(010)-oriented Sr3SiO surface (Pnma, No. 62), top layer a half-occupied layer of Sr, then SrSi, from the bulk band edges / r2SCAN+rVV10 / valence band maximum below the vacuum level 2.3 eV
(001)-oriented Ag2Ni2TeO6 surface (C2/m, No. 12), top layer a half-occupied layer of Ag, then 3 O, from the bulk band edges / r2SCAN+U / valence band maximum below the vacuum level 3.7 eV
(010)-oriented 2-MnP4 surface, top layer P, then P and Mn, from the bulk band edges / DFT (r2SCAN) / valence band maximum below the vacuum level 5.4 eV
Ba3LaInO6 (R-3c), (12-32) surface, ending in half a plane of La2O2 over O, Ba and 2 O, from the bulk band edges / DFT (r2SCAN) / valence band maximum below the vacuum level 3.9 eV